DFT results

At the HSE12 level, the tungsten germanide WGe [P2_13] shows an electronic density of states near the Fermi level (within about 0.2 eV) of 0.410 states/eV per atom.
According to OFR2, IrNiCu [I4mm] (on the lattice of CoNiCu) has an electronic density of states near the Fermi level (within about 0.2 eV) of 1.077 states/eV per atom and an average electron speed at the Fermi level of 3.018 10⁵ m/s.
According to LAK, TiAu2Sn intermetallic [P4/mmm] has an electronic density of states near the Fermi level (within about 0.2 eV) of 0.691 states/eV per atom and an average electron speed at the Fermi level of 3.986 10⁵ m/s.
According to DFT-PBEsol, Sc2GeSe [R-3m] has an electronic density of states near the Fermi level (within about 0.2 eV) of 0.247 states/eV per atom and an average electron speed at the Fermi level of 5.105 10⁵ m/s.